Computed values

At the rev-vdW-DF2 level, the surface reaction SiHCH₂CHCH₂_ads → CH₂CHCH₂_ads + SiH_ads at the Co/Si-terminated (110) surface of CoSi₂ shows a breaking C-Si bond distance at the TS of 2.80 Å, a transition-state imaginary-mode wavenumber with immobile slab atoms, sign dropped of 161 cm-1, a net Bader charge on the adsorbate in the activated complex of -0.37 e and a ZPE difference between transition state and initial state of -0.05 eV.